Computed values

r²SCAN+rVV10 run on vacuum-separated Hf₀.₅Zr₀.₅O₂ (111) slab containing 5 cation planes and constructed from the non-centrosymmetric orthorhombic structure (space group Pca2_1), polar axis c, Hf and Zr in alternate planes, with 3 NH3 taken up on each face per 45 Å² cell (remark: not checked against measurements) finished: average cation Bader charge in cation layer 1 (counted from the positive polar surface) = 2.64 e, average cation Bader charge in cation layer 2 (counted from the positive polar surface) = 2.67 e, average cation Bader charge in cation layer 3 (counted from the positive polar surface) = 2.67 e, average cation Bader charge in cation layer 4 (counted from the positive polar surface) = 2.67 e, average cation Bader charge in cation layer 5 (counted from the positive polar surface) = 2.65 e
r²SCAN+rVV10 run on vacuum-separated ZrO₂ (111) slab containing 2 cation planes and constructed from the non-centrosymmetric orthorhombic structure (space group Pca2_1), polar axis c, with 4 H2O taken up on each face per 46 Å² cell (remark: not checked against measurements) finished: average cation Bader charge in cation layer 1 (counted from the positive polar surface) = 2.68 e, average cation Bader charge in cation layer 2 (counted from the positive polar surface) = 2.69 e